Computed values

Formula, Symmetry, System, Functional, Remark, Result
MoCp(CO)2(NO) adsorbed on Mo(110), -, -, RPBE//rev-vdW-DF2, "the same calculation in rev-vdW-DF2 missed its lab check; some starts fell apart, so it may be short-lived", "surface binding energy of the adsorbate, Eb (negative if bound) -3.51 eV; energy of formation from Mo(s), CH4(g), H2O(g), NH3(g) and H2(g) 8.99 eV"
one Cl atom replacing one O atom in amorphous In-Ga-Zn oxide (In:Ga:Zn atomic ratio 1:1:2), -, "first shell of the O site before the defect is introduced: Zn at 1.97 Å, In at 2.12, 2.17 and 2.30 Å", HSE06, a learned potential made the glass; not checked against measurements; one site in one model; includes a lasting rearrangement of the glass, (−/+) transition level below the conduction band -0.01 eV
diamond cubic Si, Fd-3m, "interstitial Pt, charge +1, spin 1/2, about C2h symmetry, nucleus: Si with 4 Si at 2.32 to 2.37 Å, 3.91 Å from the atom with the most spin, mean of 4 alike", HSE06, probably depends on the cell's size; the isotropic part lacks core polarization, isotropic HFCC of ²⁹Si -1.61 MHz; axial component b of the ²⁹Si hyperfine tensor (A∥ = a + 2b) -2.89 MHz
amorphous phase of InGaZnO4 (3 K/ps quench), -, "O atom (bonded to 2 In, 1 Ga and 1 Zn; 2.36 Å from the defect) at an O vacancy holding one H (charge -1; as H on metal; the missing O was bonded to 2 In and 1 Ga; nearest metals Ga at 1.7 Å, In at 1.8 Å, In at 2.2 Å, Ga at 3.3 Å and Zn at 3.5 Å)", HSE06 on r²SCAN geometries, "such values missed their lab check; a learned potential made the glass; it may ionize in a larger cell; metals trap two of the electrons, and in HSE06 such forms are almost never as stable as charge +1", ¹⁷O NMR quadrupolar coupling parameter C_Q 2.08 MHz